DFT results

the gas-phase reaction Hf(SiMe3)Cl3 → HfCl3 + SiMe3
functional: PBE0-D3(BJ)
r(Hf-Si), leaving ligand, reactant geometry: 2.705 angstrom
cumulative Wiberg-Mayer bond order of the leaving ligand to the remaining fragment: 0.88
inverse compliance constant of the breaking bond: 117 N/m
atoms-in-molecules (AIM) charge on the leaving ligand in the reactant: -0.20 e
electronic bond dissociation energy without fragment relaxation: 264 kJ mol⁻¹

gas-phase reaction Hf(SiH3)(NMe2)3 → Hf(NMe2)3 + SiH3
functional: PBE0-D3(BJ)
r(Hf-Si), leaving ligand, reactant geometry: 2.749 angstrom
cumulative Wiberg-Mayer bond order of the leaving ligand to the remaining fragment: 0.79
inverse compliance constant of the breaking bond: 102 N/m
atoms-in-molecules (AIM) charge on the leaving ligand in the reactant: -0.55 e
electronic bond dissociation energy without fragment relaxation: 314 kJ mol⁻¹